Crystal	Symmetry	System	Method	Remark	Calculated E<sub>gap</sub> [eV]
YbMgSn	P-62m	(10-10) slab, film thickness 13.0 Å	HSEsol	-	0.00
Rb<sub>2</sub>MoO<sub>2</sub>S<sub>2</sub>	C2/c	(001) slab, film thickness 4.2 Å	HSE06	-	3.60
ZnPbSe<sub>2</sub>	P4/mmm	-	r2SCAN	-	0.00
SbAs<sub>2</sub>Se<sub>6</sub>	C2/c	(110) slab, film thickness 15.8 Å	vdW-DF3-opt2	-	0.00
CdHg<sub>3</sub>Se<sub>2</sub>Te<sub>2</sub>	R3m	(11-20) slab, film thickness 8.9 Å	BEEF-vdW	-	0.81
CdIn<sub>4</sub>As<sub>4</sub>Se	R3m	-	r2SCAN	doubtful: the gap is so narrow that the bands may be crossed or inverted	0.10
GeSi<sub>2</sub>	Pmna	-	HSE06	-	0.97
MnAu<sub>4</sub>Ag	P4/mmm	(110) slab, film thickness 9.5 Å	r2SCAN	not the ground state	0.00